HSE06 predicts that In4ScSbAs5N (P3m1) has a theoretical band-gap energy of 0.0 eV. GLLB-SC gives Rb2SBr3I3 (R3m) (+1.5% shear strain between [0001] and [1-100]) a theoretical band-gap energy of 1.4 eV.